| Formula | Functional | Distance to the nearest Pt atom (at the easiest hop's saddle) [Å] | Height above the clean surface's outermost atom (at the easiest hop's saddle) [Å] | Bader charge (at the easiest hop's saddle) [e] | Magnitude of its Hirshfeld spin moment (at the easiest hop's saddle) [μB] |
|---|---|---|---|---|---|
| single sodium atom on the (100) face of platinum | r²SCAN+rVV10 | 2.84 | 2.45 | 0.88 | 0.00 |